## Cu2Al3 [P-3m1, trigonal], anti-site disordering, long-range order parameter S = 0.00, with 1 fully ordered and 0 fully disordered
DFT (PBEsol) results
remark: the lattice partly rebuilt itself on relaxing; a cell changed shape, which a film might not allow; not fully relaxed
d_min(Cu–Cu): 2.36 angstrom
shortest Cu–Al distance: 2.34 angstrom
d_min(Al–Al): 2.51 angstrom

## nickel monosilicide [Pnma, orthorhombic], randomly distributed substitutional Cu on Ni sites, concentration 6% on the nickel sublattice, 3.1 per 100 sites overall
DFT (PBEsol) results
d_min(Cu–Cu): 2.64 angstrom
shortest Cu–Ni distance: 2.60 angstrom
shortest Cu–Si distance: 2.30 angstrom
d_min(Ni–Ni): 2.60 angstrom
shortest Ni–Si distance: 2.23 angstrom
d_min(Si–Si): 2.56 angstrom